compound & theory & remark & result \\
\hline
the gas-phase reaction [La(NHMe)3]2 → 2 La(NHMe)3 & a collision-limit estimate on ωB97M-V//PBE0-D3(BJ) & not checked against measurements & upper-bound log10 k(p→∞) at 300 °C, with k in s⁻¹ 0.0; upper-bound log10 k(p→∞) at 400 °C, with k in s⁻¹ 2.8 \\
gas-phase reaction VCl3(NHtBu) → VCl3 + NHtBu & a collision-limit estimate on CCSD(T)//PBE0-D3(BJ) & not checked against measurements; the program warned about an electronic state & upper-bound log10 k(p→∞) at 200 °C, with k in s⁻¹ -14.4; upper-bound log10 k(p→∞) at 300 °C, with k in s⁻¹ -8.4; upper-bound log10 k(p→∞) at 400 °C, with k in s⁻¹ -4.2 \\